Simulation summary

| compound | system | method | remark | segregation energy from a substitutional site in bulk Mo (negative if bound) [eV] |
|---|---|---|---|---|
| Ni at the Σ11 (113) symmetric tilt grain boundary about [1-10] in bcc Mo | one solute per 0.99 nm² of GB, occupying the most loosely packed Mo site | r2SCAN | this method missed its lab check | -0.11 |